First-principles data

Compound; Symmetry; System; Functional; Remark; Highest zone-center phonon frequency [cm-1]
Ta2NbAsP2; Amm2; -; MACE-MPA-0 (machine-learned potential); without LO-TO splitting; 291
ordered Sn0.375Ge0.625; Cm; under biaxial strain of +2% in the (001) plane; MACE-MPA-0 (machine-learned potential); without LO-TO splitting; 218